Simulation summary

Crystal & Space group & Theory & Density of states within about 0.4 eV of the Fermi energy [states/eV per atom] \\
\hline
ordered La3In0.75Al0.25 & No. 123 & r2SCAN meta-GGA & 1.176 \\